Compound & Case & Theory & Remark & Result \\
\hline
transition state for B penetration into the Ru(0001) surface & between the most favorable on-surface site and the most favorable site in the first 2.15 Å below the surface, 1.7 B atoms/nm² & rev-vdW-DF2 & - & largest displacement of a host atom 0.35 Å; strain energy of the host lattice 1.58 eV \\
a-SiO$_2$ slab with 4.1 surface OH per nm² & reaction O-H* + SiMe3(OMe) → O-SiMe3* + MeOH (SiMe3(OMe) = methoxytrimethylsilane), at a gas pressure of 10 Pa, in a 1.45 nm² simulation cell & transition-state theory on r2SCAN+rVV10 & this method missed its lab check on sticking probabilities; one patch of a glass that a learned potential made; the slab has a lower form & log10 of the net rate per site in s⁻¹, ignoring competing reactions (150 °C) -8.7; log10 of the net rate per site in s⁻¹, ignoring competing reactions (250 °C) -7.6; log10 of the net rate per site in s⁻¹, ignoring competing reactions (350 °C) -6.7; log10 of the net rate per site in s⁻¹, ignoring competing reactions (450 °C) -6.1 \\
Σ55 (756)[11-2] symmetric tilt grain boundary in fcc Cu & - & r2SCAN + Landauer transport & this method missed its lab check & specific resistance 0.173 fΩ m²; mean electron reflection probability 16.2 %; Landauer conductance per area 0.9357 ×10¹⁵ S/m² \\
polar o-phase (Pca21) HfO$_2$ (011) film with 12 layers of metal ions and vacuum on both sides & polar axis [001], coverage of 3 H$_2$O per 37 Å² on each face, with 1 H⁺ per 37 Å² shifted from the positive face to the negative face & r2SCAN+rVV10 & not checked against measurements & mean cation Bader charge in cation layer 7 (counted from the polarization's positive face) 2.66 e; mean cation Bader charge in cation layer 8 (counted from the polarization's positive face) 2.66 e; mean cation Bader charge in cation layer 9 (counted from the polarization's positive face) 2.66 e; mean cation Bader charge in cation layer 10 (counted from the polarization's positive face) 2.66 e; mean cation Bader charge in cation layer 11 (counted from the polarization's positive face) 2.66 e; mean cation Bader charge in cation layer 12 (counted from the polarization's positive face) 2.65 e \\
gas-phase reaction LaF → La + F & - & r2SCAN-D4//PBE0-D3(BJ) & not checked against measurements; spin-orbit coupling is treated only roughly; a ground state's spin is unsure & bond dissociation enthalpy at 298 K 657.2 kJ/mol \\
an isolated pair of neutral Li and Au atoms & lowest electronic state found, the interaction energy over the bare nuclei's repulsion & scalar-relativistic r2SCAN & not checked against measurements & screening function (0.125 Å apart) 0.358; screening function (0.15 Å apart) 0.305; screening function (0.2 Å apart) 0.225; screening function (0.25 Å apart) 0.172; screening function (0.3 Å apart) 0.136; screening function (0.35 Å apart) 0.109 \\
zinc-blende SiGe & phosphorus atom occupying a silicon lattice site adjacent to a silicon-site vacancy, an ordered alloy, charge 0, spin 1/2, about C1 symmetry, nucleus: Si with 4 Ge at 2.40 to 2.49 Å, 5.81 Å from the atom with the most spin & DD-PBE0 on HSE06 geometries & the ground state is unsure; the isotropic part lacks core polarization & isotropic ²⁹Si hyperfine coupling a -25.8 MHz; axial ²⁹Si hyperfine coupling b (A∥ = a + 2b) -4.91 MHz \\
initially unpassivated aluminum (111) surface with sulfur adsorbed to an areal density of 4.8 atoms/nm² & reaction S(g) → S(surface), A = 0.83 nm² per surface cell & r2SCAN+rVV10 & this method missed its lab check & mean reaction energy (from zero up to this coverage) -5.06 eV \\
layered hexagonal GaN (layers constrained to be planar) doped with 12.5% Be on the cation sublattice and charge-compensated by 4.17% vacancies on the N sublattice & σ = 0, single SQS configuration, Ga$_{42}$Be$_6$N$_{46}$ & PBEsol & not checked against measurements & energy relative to the wurtzite phase 427.7 meV per formula unit \\
the gas-phase reaction InMe2(NHtBu) → InMe2(NH2) + Me2C=CH2 & - & ωB97M-V//PBE0-D3(BJ) & not checked against measurements & activation enthalpy at 298 K (one step) 268.7 kJ/mol; Gibbs energy of activation at 298 K and 1 bar (one step) 267 kJ/mol; Gibbs energy of activation at 500 K and 1 bar (one step) 267 kJ/mol; Gibbs energy of activation at 700 K and 1 bar (one step) 267 kJ/mol \\
aniline adsorbed on hydroxylated β-Ga2O3(010), with 5.8 terminal OH and 5.8 bridging OH per nm² & undissociated, 0.73 molecules/nm² & r2SCAN+rVV10 & - & deformation energy of the surface 0.40 eV; deformation energy of the adsorbate 0.04 eV; interaction energy of the deformed adsorbate and surface -1.67 eV; nonlocal dispersion term of the adsorption energy -0.40 eV \\
unpassivated, adsorbate-free Si(001) surface, 2×1 & reaction SiH2Cl2(g) → SiHCl2* + H* (dissociative adsorption; SiHCl2 goes to the Si atom and H to the Ga atom) at the two atoms of one dimer (bare Si and bare Ga), lateral cell area of 2.36 nm² & r2SCAN+rVV10 & - & zero-point correction to the activation barrier (from the adsorbed state) -0.04 eV; zero-point correction to the transition-state energy (relative to the separated reactants) -0.02 eV; zero-point correction to the adsorption energy before reaction 0.02 eV; zero-point correction to the reaction energy (from the separated reactants to the product) -0.02 eV \\